First-principles data

compound; case; functional; remark; result
decomposition of the BO adsorbate to B and O adatoms on ruthenium (0001); -; rev-vdW-DF2; not checked against measurements; reaction energy E_rxn, non-interacting separate adsorbates 0.36 eV
bare Cu(111); "reaction Hf(OtBu)4 → Hf(OtBu)3* + OtBu* (Hf(OtBu)4 = tetrakis(tert-butoxo)hafnium) at a full inhibitor layer of butanethiol (bound by BuSH → C4H9S* + ½ H2; 6.1 per nm²), 1.48 nm² cell"; optB88-vdW//r2SCAN+rVV10; "not checked against measurements; a product has no bond to the surface, and might desorb; a surface atom is drawn up, over an unknown barrier; includes a rearrangement of the surface; the inhibitors move aside, over an unknown barrier"; reaction energy to the adsorbed products, relative to the separated reactants 1.12 eV
decomposition step of surface-bound cyclic CH2CH2CH2CH2CH2CH to cyclic CH2CH2CH2CH2CHCH plus adsorbed H on Mo(111); -; RPBE//rev-vdW-DF2; not checked against measurements; reaction energy E_rxn, non-interacting separate adsorbates -0.05 eV
amorphous SiO2 with 4.1 OH/nm²; "reaction [C2H3O2]* + Mo(NMe2)4 → NMe2* + [C2H3O2]Mo(NMe2)3 (Mo(NMe2)4 = tetrakis(dimethylamido)molybdenum) at a full inhibitor layer of acetic acid (bound by AcOH + OH* → C2H3O2* + H2O; 3.4 per nm²), A = 1.45 nm² per cell"; optB88-vdW//r2SCAN+rVV10; "not checked against measurements; one patch of a glass that a learned potential made; the slab has a lower form"; "reaction energy to the adsorbed products, relative to the separated reactants -1.23 eV; reaction energy between isolated reactants and isolated products 0.01 eV"
F-transfer step from adsorbed SiHF2 to the Ir(211) surface, SiHF2* → SiHF* + F*; -; optB88-vdW//rev-vdW-DF2; not checked against measurements; reaction energy E_rxn, non-interacting separate adsorbates 0.42 eV
the reaction CO* → C* + O* on N/Ti-terminated TiN(100); -; rev-vdW-DF2; not checked against measurements; reaction energy E_rxn, non-interacting separate adsorbates 0.68 eV
a-Si3N4 surface bearing 4.3 NH2 groups and 4.3 NH groups per nm²; reaction N-H* + Mo(MeCp)(CO)2(NO) → N-Mo(CO)2(NO)* + MeCpH (Mo(MeCp)(CO)2(NO) = dicarbonyl(methylcyclopentadienyl)(nitrosyl)molybdenum), A = 1.16 nm² per cell; optB88-vdW//r2SCAN+rVV10; "not checked against measurements; its edge-sharing tetrahedra may be unusually reactive; one patch of a glass that a learned potential made; the slab has a lower form"; "reaction energy to the adsorbed products, relative to the separated reactants 0.08 eV; reaction energy between isolated reactants and isolated products 0.53 eV; ΔEr for non-interacting reactants going to non-interacting products, with the surface annealed 0.21 eV; by-product desorption energy 0.44 eV"
2×1 reconstruction of the clean Si(001) surface; "reaction GeH4(g) → GeH3* + H* (dissociative adsorption; GeH3 goes to the Ge atom and H to the Si atom) at neighbouring atoms of two dimers in one row (bare Si and bare Ge), A = 2.36 nm² per surface cell"; HSE06-D3(BJ)//r2SCAN+rVV10; "not checked against measurements; a state with two lone dangling bonds may have a lower, spin-polarized form"; E(product) − E(separated reactants) -1.96 eV